Computed values

According to MPB, on r2SCAN with the gap of HSE06, beta-CuSCN in R3m has a lower wavelength bound of a waveguide's anomalous-dispersion regime of 751 nm.
According to MPB, on r2SCAN with the gap of HSE06, strontium stannate in Cmcm has a lower wavelength bound of a waveguide's anomalous-dispersion regime of 613 nm.
At the MPB, on r2SCAN with the gap of HSE06 level, Al₂TeO₆ in P3̄1m shows a lower wavelength bound of a waveguide's anomalous-dispersion regime of 605 nm.
At the MPB, on r2SCAN with the gap of HSE06 level, Ba₅Ti₂N₆ in P1̄ shows a lower wavelength bound of a waveguide's anomalous-dispersion regime of 795 nm.
According to MPB, on r2SCAN with the gap of HSE06, Lu₃Ga₂Al₃O₁₂ garnet has a lower wavelength bound of a waveguide's anomalous-dispersion regime of 531 nm.
At the MPB, on r2SCAN+rVV10 with the gap of HSE06 level, zirconium trisulfide in P2₁/m shows a lower wavelength bound of a waveguide's anomalous-dispersion regime of 806 nm.
According to MPB, on r2SCAN with the gap of HSE06, AgGaP₂Se₆ in P3̄1c (remark: the shortest wavelength that was tried) has a lower wavelength bound of a waveguide's anomalous-dispersion regime of 1001 nm.
According to MPB, on r2SCAN with the gap of HSE06, BaTi6O13 in P-1 has a lower wavelength bound of a waveguide's anomalous-dispersion regime of 640 nm.
According to MPB, on r2SCAN with the gap of HSE06, NbBO4 in I41/amd has a lower wavelength bound of a waveguide's anomalous-dispersion regime of 557 nm.
According to MPB, on r2SCAN with the gap of HSE06, B₂₂P₄S₃ in R3̄m has a lower wavelength bound of a waveguide's anomalous-dispersion regime of 579 nm.
At the r2SCAN+D4 with the gap of HSE06 level, mercury sulfide in Pnma shows a lower wavelength bound of a waveguide's anomalous-dispersion regime of 649 nm.
According to MPB, on r2SCAN with the gap of HSE06, BiB3O6 in P21 has a lower wavelength bound of a waveguide's anomalous-dispersion regime of 578 nm.
According to MPB, on r2SCAN+rVV10 with the gap of HSE06, bismuth tantalate in C2/c has a lower wavelength bound of a waveguide's anomalous-dispersion regime of 620 nm.
At the MPB, on r2SCAN with the gap of HSE06 level, MgZnP2S6 in P-31c shows a lower wavelength bound of a waveguide's anomalous-dispersion regime of 607 nm.
According to MPB, on r2SCAN with the gap of HSE06, TiGe₂O₆ in P4₂/mnm has a lower wavelength bound of a waveguide's anomalous-dispersion regime of 614 nm.
At the MPB, on r2SCAN with the gap of G0W0@r2SCAN level, CdZnS2 in R3m (gap: G0W0) shows a lower wavelength bound of a waveguide's anomalous-dispersion regime of 724 nm.